compound  space group  system  functional  result
ordered BiOCl0.5Br0.5  -  sheet, biaxially strained in plane by -1%  DFT-HSE06  theoretical smallest direct gap 4.220 eV
tetragonal Ni5Ag2  I4/mmm  -  PET-OMat-S (machine-learned potential)  shear modulus (Hill average) 46.82 GPa; Young's modulus (Hill average) 127.3 GPa; elastic constant C11 221.7 GPa; elastic constant C12 95.30 GPa; elastic constant C13 141.1 GPa; elastic constant C33 165.3 GPa